Simulation summary

| Crystal | Symmetry | Method | Result |
|---|---|---|---|
| Y2Ni4Ga3Ge | P-4m2 | r2SCAN | 4d-projected local density of states at the Fermi level per eV per yttrium atom 0.64; 3d-projected local density of states at the Fermi level per eV per nickel atom 0.47; 4s-projected local density of states at the Fermi level per eV per gallium atom 0.047; 4p-projected local density of states at the Fermi level per eV per gallium atom 0.40; 4s-projected local density of states at the Fermi level per eV per germanium atom 0.017; 4p-projected local density of states at the Fermi level per eV per germanium atom 0.27 |
| Ta2NbMo8 | #12 | r2SCAN | 5d-projected local density of states at the Fermi level per eV per tantalum atom 0.39; 4d-projected local density of states at the Fermi level per eV per niobium atom 0.36; 4d-projected local density of states at the Fermi level per eV per molybdenum atom 0.41 |
| Sc4Cu2AgGa | #166 | r2SCAN | 3d-projected local density of states at the Fermi level per eV per scandium atom 0.88; 3d-projected local density of states at the Fermi level per eV per copper atom 0.14; 4d-projected local density of states at the Fermi level per eV per silver atom 0.052; 4s-projected local density of states at the Fermi level per eV per gallium atom 0.016; 4p-projected local density of states at the Fermi level per eV per gallium atom 0.37 |
| BaNi2Cu | #166 | r2SCAN | 5d-projected local density of states at the Fermi level per eV per barium atom 0.24; 3d-projected local density of states at the Fermi level per eV per nickel atom 0.84; 3d-projected local density of states at the Fermi level per eV per copper atom 0.16 |
| SrPdPt2Si2 | #164 | r2SCAN | 4d-projected local density of states at the Fermi level per eV per strontium atom 0.40; 4d-projected local density of states at the Fermi level per eV per palladium atom 0.25; 5d-projected local density of states at the Fermi level per eV per platinum atom 0.24; 3p-projected local density of states at the Fermi level per eV per silicon atom 0.42 |
| Sr4Al5Si6 | #36 | r2SCAN | 4d-projected local density of states at the Fermi level per eV per strontium atom 0.25; 3p-projected local density of states at the Fermi level per eV per aluminum atom 0.17; 3p-projected local density of states at the Fermi level per eV per silicon atom 0.19 |
| Ba2Ga5Al3 | #115 | r2SCAN | 5d-projected local density of states at the Fermi level per eV per barium atom 0.17; 4s-projected local density of states at the Fermi level per eV per gallium atom 0.042; 4p-projected local density of states at the Fermi level per eV per gallium atom 0.20; 3p-projected local density of states at the Fermi level per eV per aluminum atom 0.19 |
| Ca3MgIr3 | Cmcm | r2SCAN | 3d-projected local density of states at the Fermi level per eV per calcium atom 0.12; 5d-projected local density of states at the Fermi level per eV per iridium atom 0.35 |